Computed values

Calculations on Nb4AsP3 (C2) with DFT (PBEsol) (remark: doubtful) yield a density of states within about 0.2 eV of the Fermi level of 0.120 states/eV per atom.
Calculations on RuCaO2Se (P4/mmm) (under 15 GPa pressure) with DFT (PBE) yield a density of states within about 0.2 eV of the Fermi level of 0.511 states/eV per atom.
With rev-vdW-DF2, we obtain for GeMo2SnTe6 (R3) ((0001) biaxial strain, ε∥ = -1.5%, ε⊥ = 0) a density of states within about 0.2 eV of the Fermi level of 0.483 states/eV per atom, a spin polarisation near the Fermi level of 65.77 %, a largest spin moment on one atom of 1.857 μB, an energy relative to the unstrained cell of 4.714 meV/atom and a mean in-plane stress, positive in tension of -1.736 GPa.
Calculations on FeZrSr2O6 (Fm-3m) (uniaxial strain ε = +1.6% along [110]) with DFT (PBE) yield a density of states within about 0.2 eV of the Fermi level of 0.367 states/eV per atom, a spin polarisation near the Fermi level of -99.95 %, a largest spin moment on one atom of 1.605 μB, an energy relative to the unstrained cell of 2.166 meV/atom and a uniaxial stress, positive in tension of 3.479 GPa.
With AM05, we obtain for Zr3CN2 (P-3m1) (under uniaxial strain of +2.25% in the [1-100] direction, other dimensions fixed) a density of states within about 0.2 eV of the Fermi level of 0.297 states/eV per atom.
With DFT (PBE), we obtain for Ni2P (Fm-3m) a density of states within about 0.2 eV of the Fermi level of 0.843 states/eV per atom and a mean Fermi velocity of 4.409 10⁵ m/s.
With DFT (PBE), we obtain for NiZn (P4/mmm) (on the lattice of PdZn) a density of states within about 0.2 eV of the Fermi level of 0.365 states/eV per atom, a mean Fermi velocity of 6.676 10⁵ m/s and a largest spin moment on one atom of 0.000 μB.
With DFT (PBE), we obtain for TaNbSe2Te2 (P-6m2) a density of states within about 0.2 eV of the Fermi level of 1.004 states/eV per atom.
Calculations on Cr2Nb2CN (P4mm) (uniaxial strain ε = -4.5% along [100]) with SCAN yield a density of states within about 0.2 eV of the Fermi level of 0.361 states/eV per atom.
With r2SCAN+rVV10, we obtain for Sn2AsBr (Amm2) (under 2 GPa pressure) (remark: doubtful) a density of states within about 0.2 eV of the Fermi level of 0.126 states/eV per atom.
Calculations on BiPb (C2/m) (-1.6% biaxial strain parallel to (001)) with DFT (PBE) yield a density of states within about 0.2 eV of the Fermi level of 0.578 states/eV per atom and a mean in-plane stress, positive in tension of -0.004 GPa.
With r2SCAN meta-GGA, we obtain for MoW (Cmme) a density of states within about 0.2 eV of the Fermi level of 0.489 states/eV per atom, a mean Fermi velocity of 7.752 10⁵ m/s, a shear modulus (Hill average) of 144.8 GPa, a Young's modulus (Hill average) of 373.6 GPa, a Poisson's ratio (Hill average) of 0.290 and a longitudinal speed of sound in a polycrystal of 5.777 km/s.